First-principles data

crystal	space group	case	theory	remark	result
YPt₃P	Pm	-	MS-B86bl	-	density of states within about 0.4 eV of the Fermi energy 0.456 states/eV per atom
Sc₂Co₃Ga	P6₃/mmc	-	HISS	doubtful: it relaxed to a cell whose proportions differ from the given one's by over 8%	density of states within about 0.4 eV of the Fermi energy 0.396 states/eV per atom
BaSrRhO₃	C2/m	O-site N (N_O) (site 2 of 3), substitution level 1/18	r²SCAN	-	density of states within about 0.4 eV of the Fermi energy 0.484 states/eV per atom
V-phase Sc₂AlSi₂	-	-	HSE06	-	density of states within about 0.4 eV of the Fermi energy 0.284 states/eV per atom
Ti₂TaSi₆	C222	-	HISS	-	density of states within about 0.4 eV of the Fermi energy 0.228 states/eV per atom
TiMo2VS8	P3m1	Sc substituting for Mo (site 1 of 2), 1 in 6	HSE06+D3(BJ)	-	density of states within about 0.4 eV of the Fermi energy 0.133 states/eV per atom; spin polarization P close to the Fermi level 15.69 %; total magnetic moment per cell 2.725 μ_B; maximum local spin moment 1.127 μ_B
PuOsB₄	Cmmm	Os-site Co (Co_Os), substitution level 1/4	r²SCAN	not the ground state	density of states within about 0.4 eV of the Fermi energy 0.425 states/eV per atom; spin polarization P close to the Fermi level 53.66 %; total magnetic moment per cell 20.11 μ_B; maximum local spin moment 4.292 μ_B
Nb₆GaGe	Pm3̄	-	HSE06	-	density of states within about 0.4 eV of the Fermi energy 0.850 states/eV per atom
PdWP2	P63/mmc	C substituting for P, 1 in 16	r²SCAN+SOC	-	density of states within about 0.4 eV of the Fermi energy 0.254 states/eV per atom
Nb8AsP7	Cmm2	-	OFR2	-	density of states within about 0.4 eV of the Fermi energy 0.276 states/eV per atom
In5GeSe3S	Cm	-	PBEsol	-	density of states within about 0.4 eV of the Fermi energy 0.270 states/eV per atom
Ru₂PtCoAl₄	P4/mmm	Ru-site Fe (Fe_Ru) (site 1 of 2), substitution level 1/8	r²SCAN	-	density of states within about 0.4 eV of the Fermi energy 0.306 states/eV per atom; spin polarization P close to the Fermi level -14.34 %; total magnetic moment per cell 4.355 μ_B; maximum local spin moment 1.625 μ_B